{"formula": "Cu2SnS3", "sg": "Imm2", "case": "(010) surface, 22.8 Å film", "xc": "DFT (PBEsol)", "electron affinity [eV]": 4.77}
{"formula": "monoclinic Te4BiAs3Cl4", "sg": "Cm", "xc": "DD-r²SCANH", "calculated band gap [eV]": 1.66}
{"formula": "Sc2Fe3Al", "sg": "P63/mmc", "xc": "DFT (PBEsol)", "volume [Å³ per atom]": 14.1}
{"formula": "Pt12Pd3Ga", "sg": "P4/mmm", "case": "neutral Pd-on-Pt antisite (site 4 of 5), 32-atom cell, from the pure elements", "xc": "r²SCAN+SOC", "remark": "doubtful: it includes the strain energy of another functional's geometry", "formation energy [eV]": -0.07}
{"formula": "orthorhombic GaV3C", "sg": "Cmcm", "case": "Si incorporated on the C sublattice, 1 in 6", "xc": "PET-OMAD-S (machine-learned potential)", "substitution energy [eV]": 3.31}
{"formula": "SrCaGe", "sg": "F-43m", "case": "(110) surface, 7.8 Å film", "xc": "PBEsol+D3(BJ)", "remark": "doubtful: it includes the strain energy of another functional's geometry", "surface energy [J/m²]": 0.96}
{"formula": "Ti3MoC4", "sg": "I4/mmm", "case": "(100) surface, 8.6 Å film", "xc": "PET-OMat-S (machine-learned potential)", "surface energy [J/m²]": 1.36}
{"formula": "monoclinic Li4Rb2Br5Cl", "sg": "C2", "xc": "HSE06 hybrid DFT", "mean distance from Cl to its 2 nearest neighbours [Å]": 2.449, "mean distance from Br to its 2 nearest neighbours [Å]": 2.578}
{"formula": "rhombohedral WIn6O12", "sg": "R-3", "case": "N incorporated on the O sublattice (4-fold site), 8.33% N", "xc": "DFT (PBEsol)", "net spin moment of the cell [μB]": 1, "largest spin moment on one atom [μB]": 0.465}
{"formula": "tetragonal AgNiLaSi2", "sg": "P4/nmm", "xc": "PET-OMat-S (machine-learned potential)", "lowest optical phonon at the zone centre (negative if imaginary) [cm⁻¹]": 90.06}
{"formula": "monoclinic Al3CuY2", "sg": "Cm", "case": "(010) facet, 6.6 Å film", "xc": "HSE06 hybrid DFT", "remark": "doubtful: it includes the strain energy of another functional's geometry", "surface energy [J/m²]": 1.38}
{"formula": "Sr2Pd6Sn", "sg": "C2/m", "xc": "r2SCAN meta-GGA", "mean distance from Pd to its 9 nearest neighbours [Å]": 2.877}
{"formula": "orthorhombic CuPdMg3", "sg": "Cmcm", "case": "neutral Cu on the Mg site (site 2 of 3), 30-atom cell", "xc": "r2SCAN meta-GGA", "density of states within about 0.4 eV of the Fermi level [states/eV per atom]": 0.321}
{"formula": "hexagonal AlRbPH", "sg": "P63mc", "case": "(11-20) facet, 4.0 Å film", "xc": "WC", "ionization energy [eV]": 3.38}
{"formula": "monoclinic AlAg2", "sg": "P21/m", "xc": "DFT-LDA", "calculated band gap [eV]": 0.00}
{"formula": "Mg3Pt3Al2", "sg": "P63/mcm", "case": "neutral Pt interstitial, 32-atom cell", "xc": "r²SCAN+rVV10", "density of states within about 0.4 eV of the Fermi level [states/eV per atom]": 0.332}
{"formula": "triclinic ordered Ge1.75Si1.25C", "sg": "P1", "xc": "HSE06 hybrid DFT", "density of states within about 0.4 eV of the Fermi level [states/eV per atom]": 0.100}
{"formula": "rhombohedral Zn6Ti", "sg": "R-3m", "xc": "SevenNet-0 (machine-learned potential)", "lowest optical phonon at the zone centre (negative if imaginary) [cm⁻¹]": 56.51}
{"formula": "tetragonal RhMn3La2P4", "sg": "P-4m2", "case": "vanadium incorporated on the Mn sublattice (site 3 of 3), 1 in 9", "xc": "r2SCAN meta-GGA", "remark": "doubtful: a missing or small moment may come from starting with too little spin, or none", "mean distance from the doped site to its 4 nearest neighbours [Å]": 2.368}
{"formula": "Mg2Pt9Ag", "sg": "P4/mmm", "case": "Zn substituting for Mg, 1 in 4", "xc": "vdW-DF-C09", "density of states within about 0.4 eV of the Fermi level [states/eV per atom]": 0.790}
{"formula": "tetragonal AuNiPt4", "sg": "P4/mmm", "xc": "mBEEF", "remark": "doubtful: it includes the strain energy of another functional's geometry", "formation energy [eV per atom]": -0.02}
{"formula": "hexagonal Al6FeSi2", "sg": "P-62m", "case": "(10-10) facet, 17.3 Å film", "xc": "BEEF-vdW", "remark": "doubtful: it includes the strain energy of another functional's geometry", "surface energy [J/m²]": 0.95}
{"formula": "tetragonal Cu2Ni3Co", "sg": "P4mm", "case": "(110) facet, 7.0 Å film", "xc": "DFT-LDA", "work function [eV]": 4.91}
{"formula": "tetragonal SnAlPt5", "sg": "P4/mmm", "case": "neutral interstitial H atom, 28-atom cell, from the pure elements", "xc": "HSE06 hybrid DFT", "remark": "doubtful: it includes the strain energy of another functional's geometry", "formation energy [eV]": -0.12}